First-principles data

Task: estimate the r2SCAN+rVV10 result for Ca2Ni2Cu (space group Immm).
Answer: calculated bandgap 0.00 eV

Task: estimate the hybrid DFT (HSE06) result for SrGa₂Se₄ (space group Cccm).
Answer: calculated bandgap 2.78 eV

Q: What does r2SCAN+U give for SrCu(TeO3)2 (space group C2/c)?
A: The calculated bandgap is 2.30 eV.

Q: What does DFT (r2SCAN) give for Li₃Sr₃Ag (space group Imm2)?
A: The calculated bandgap is 0.00 eV.

Task: estimate the hybrid DFT (HSE06) result for RbCa(CO₃)F (space group P6̄2m).
Answer: calculated bandgap 6.20 eV

Task: estimate the hybrid DFT (HSE06) result for Bi₂MgSnO₆ (space group R3).
Answer: calculated bandgap 4.22 eV

Task: estimate the hybrid DFT (HSE06) result for Cd2GeSiP4 (space group I-4).
Answer: calculated bandgap 2.08 eV

Task: estimate the hybrid DFT (HSE06) result for perovskite CaZrS3 (space group Pnma).
Answer: calculated bandgap 2.02 eV

Task: estimate the hybrid DFT (HSE06) result for Cs₂SmF₅ (space group Pnma) (remark: 4f levels left out).
Answer: calculated bandgap 8.72 eV

Task: estimate the DFT (r2SCAN) result for Lu₂Mo₂C₃ (space group C2/m).
Answer: calculated bandgap 0.00 eV

Q: What does r2SCAN+D4 give for HgSb2 (space group P-3m1)?
A: The calculated bandgap is 0.00 eV.

Task: estimate the DFT (r2SCAN) result for MgAlBO₄ (space group Pnma).
Answer: calculated bandgap 7.16 eV